Q: What does PBEsol give for Ag1 Pb1 S4 Sn1 Y1 (P2/m) (remark: doubtful)?
A: The direction-averaged hole mass mh (harmonic mean) is 0.263 m_0.